{"formula": "Y₂Si₂O₇ (amorphous)", "case": "reaction Y-O + NH3 → Y-NH2 + H-O of one molecule with one Y-O bond, averaged over 3 representative bonds", "xc": "r2SCAN on r2SCAN+rVV10 geometries", "remark": "the same calculation in r2SCAN+rVV10 missed its lab check on reaction energies; a learned potential made the glass; the search is unsure in glasses with a metal; at some sites the attacked bond doesn't fully break", "overall reaction energy from the free gas molecule and guest-free glass to the product (negative if downhill) [eV]": 1.84}
{"formula": "reaction Si3H8* → SiH3SiH2* + SiH3* on Ru/Si-terminated CsCl-type RuSi(110) precovered with 3.1 PF3 per nm²", "case": "lateral cell area: 0.97 nm²", "xc": "optB88-vdW//rev-vdW-DF2", "remark": "not checked against measurements; an adsorbate has partly split; it may split as it lands", "reaction energy at infinite separation of the adsorbed species [eV]": -0.96}
{"formula": "step H₂* + Cl* → HCl* + H* on Rh(211) with a preadsorbed Cl coverage of 5.6 nm⁻²", "case": "lateral cell area: 1.07 nm²", "xc": "r2SCAN+rVV10//rev-vdW-DF2", "remark": "not checked against measurements; the slab's lower magnetic state isn't used", "reaction energy at infinite separation of the adsorbed species [eV]": 0.13}
{"formula": "the reaction CH3CH2OH* → CH3CH2O* + H* on Ru(0001) precovered with 3.1 Me-amd per nm²", "case": "1.59 nm² cell, Me-amd: N,N'-dimethylacetamidinate", "xc": "rev-vdW-DF2", "remark": "not checked against measurements", "reaction energy at infinite separation of the adsorbed species [eV]": -0.21}